Calculated properties

ZrKO3 [C2/m] / MACE-MPA-0 (machine-learned potential) / Hill shear modulus: 38.31 GPa / Hill Young's modulus E_H: 101.2 GPa / Poisson's ratio ν_H in the Hill approximation: 0.321 / aggregate compressional wave velocity V_P: 6.107 km s⁻¹ / polycrystalline transverse sound velocity: 3.135 km s⁻¹ / θ_D from the mean sound velocity: 422.1 K
Ga4In3NAs6 [Cm] / PET-OMat-S (machine-learned potential) / Hill shear modulus: 34.30 GPa / Hill Young's modulus E_H: 86.15 GPa / Poisson's ratio ν_H in the Hill approximation: 0.256 / H_V (empirical estimate): 5.180 GPa / aggregate compressional wave velocity V_P: 4.408 km s⁻¹ / polycrystalline transverse sound velocity: 2.526 km s⁻¹
GaAgMg2Te4 [I-42m] / PET-OMAD-S (machine-learned potential) / Hill shear modulus: 14.62 GPa / Hill Young's modulus E_H: 38.96 GPa / elastic stiffness c11: 52.08 GPa / elastic stiffness c12: 32.71 GPa / elastic stiffness c13: 32.12 GPa / elastic stiffness c33: 51.29 GPa
In4ZnCdO8 [F-43m] / DFT (PBEsol) / Hill shear modulus: 50.62 GPa / Hill Young's modulus E_H: 136.0 GPa / elastic stiffness c11: 193.8 GPa / elastic stiffness c12: 119.6 GPa / elastic stiffness c44: 62.30 GPa